Simulation summary

Q: What does GGA-PBEsol give for Mg2MnHgTe4 [P3m1] (remark: not the ground state)?
A: The net moment is 0.62 μB/atom.

Q: What does GGA-PBEsol give for TaRhNiMn [I-4m2]?
A: The net moment is 0.00 μB/atom.